First-principles data

With GFN1-xTB (tight binding), we obtain for ordered Sn$_{0.25}$Ge$_{0.75}$ (P6$_3$mc) (+1% (0001) biaxial strain, out-of-plane dimension fixed) a lowest optical phonon at the zone centre (negative if imaginary) of 30.93 cm⁻¹.